DFT results

Task: estimate the r²SCAN0 result for monoclinic Cd2MnZnTe4 (cadmium manganese zinc telluride) (Cm).
Answer: calculated bandgap 2.7 eV

Q: What does PBEsol give for tetragonal Pb3Hg3S2Se4 (P4mm) (remark: doubtful)?
A: The DOS within ~0.4 eV of EF is 0.216 states/eV per atom.

Task: estimate the PET-OMat-S (machine-learned potential) result for monoclinic Ga3AlP3As (Cm).
Answer: cell volume per atom 22 A^3/atom

Task: estimate the MACE-MPA-0 (machine-learned potential) result for orthorhombic Bi2TiScO6 (bismuth titanium scandium oxide) (Amm2) (remark: doubtful: it relaxed to a cell whose proportions differ from the given one's by over 8%).
Answer: cell volume per atom 15 A^3/atom